Calculated properties

| crystal | space group | case | functional | formation energy [eV/atom] | experimental value |
|---|---|---|---|---|---|
| tetragonal Y2Bi4O8Te | #123 | - | r2SCAN+rVV10 | -2.11 | - |
| cubic Sc3CSb | #221 | - | r2SCAN+rVV10 | -0.92 | - |
| Ti9C2O4 | P-3c1 | - | r²SCAN | -1.81 | - |
| orthorhombic NaB9As2P8 | #21 | - | GGA-PBEsol | -0.38 | - |
| Na15In(CN2)8 | Cm | no spin | r²SCAN | -0.51 | - |
| rhombohedral CaYPd6B | #166 | - | r²SCAN | -0.80 | - |
| ScZr3N4 | Pm-3m | - | r²SCAN | -2.02 | - |
| Ba2YO3 | P4/nmm | - | r2SCAN+rVV10 | -3.05 | - |
| hexagonal Ba6CaI2F12 | #174 | - | r²SCAN | -3.86 | - |
| trigonal Ti4Au2C3 | #164 | - | r²SCAN | -0.82 | - |
| rhombohedral Li2Ti3N4 | #166 | - | r²SCAN | -1.54 | - |
| La2PdGa | Pmmn | - | r²SCAN | -0.76 | - |
| Co4Ga3Ge | Im-3m | - | r²SCAN | -0.12 | - |
| tetragonal KPt3Ga4 | #123 | - | r²SCAN | -0.55 | - |
| triclinic Ca6La6BiGa17O6S36 | #1 | - | HSE | -1.57 | - |
| triclinic Zn16ReP7N24 | #1 | - | r2SCANh | -0.45 | - |
| Ag7CdMnIn7Te12Se4 | P1 | - | r2SCAN+rVV10 | -0.38 | - |
| tetragonal VB2 | #141 | - | r²SCAN | -0.76 | VB2 (hexagonal, P6/mmm): formation enthalpy = -203.9 kJ/mol, or -0.7044 eV/atom |
| cuprite (Cu2O) | - | - | r²SCAN | -0.49 | formation enthalpy = -168.6 kJ/mol (cuprite, 298 K) |
| orthorhombic MnGe2O6 | #60 | - | r²SCAN | -1.84 | - |
| tetragonal Y4RhSe3 | #139 | - | r²SCAN | -1.68 | - |
| orthorhombic Ca3BiI3 | #47 | - | r2SCAN+rVV10 | -1.59 | - |
| monoclinic CaGe4O9 | #5 | - | r²SCAN | -2.04 | - |
| hexagonal ZnBe2Te3 | #169 | - | r2SCAN+rVV10 | -0.47 | - |